First-principles data

PtIr in No. 166 / r2SCAN / formation energy: 0.01 eV per atom
scheelite-type WCaO4 (114) / r2SCAN / surface energy: 0.68 J/m²